First-principles data

r2SCAN meta-GGA run on K2LaO10Sb3 [Pnn2] finished: ΔHf = -2.02 eV per atom
r2SCAN meta-GGA run on CaAl2O4 [P21/m] finished: ΔHf = -3.31 eV per atom; vs expt.: CaAl2O4 (P21/c): formation enthalpy = -2327 kJ/mol (298 K)
r2SCAN meta-GGA run on Cu3Sb [P2_1/c] finished: ΔHf = 0.07 eV per atom; vs expt.: Cu3Sb (phase not stated): formation enthalpy = -2.5 kcal/mol (298 K)
HSE06+D3 run on O3P2 [P-1] finished: ΔHf = -1.69 eV per atom; vs expt.: P4O6 (P21/m): formation enthalpy = -1640.1 kJ/mol (298 K)
r2SCAN meta-GGA run on N8NbTi7 [Fm-3m] finished: ΔHf = -1.84 eV per atom
r2SCAN+U+rVV10 run on As2Co2Cs2Ni5O14 [P-1] finished: ΔHf = -1.44 eV per atom
r2SCAN meta-GGA run on CaO5Te2 [P2_1/c] finished: ΔHf = -1.76 eV per atom
r2SCAN+rVV10 run on Ac3AsNSb [P2_1/c] finished: ΔHf = -1.51 eV per atom
r2SCAN+U run on Fe3Ge2MgO8 [R-3m] finished: ΔHf = -1.95 eV per atom
r2SCAN+rVV10 run on Cs2O3Pb2 [I2_13] finished: ΔHf = -1.43 eV per atom
r2SCAN meta-GGA run on As2HgNa2Ra3S2 [P-3m1] finished: ΔHf = -1.32 eV per atom
r2SCAN meta-GGA run on Mn2Fe3Si5 [P4/mnc] finished: ΔHf = -0.12 eV per atom